When Hf<sub>4</sub>N<sub>4</sub>SO in Cmmm is calculated with HSE (remark: doubtful: it includes the strain energy of another functional's geometry), the alloy formation enthalpy from the I4/mmm parent compounds Hf<sub>2</sub>N<sub>2</sub>O and Hf<sub>2</sub>N<sub>2</sub>S is 71.41 meV atom⁻¹.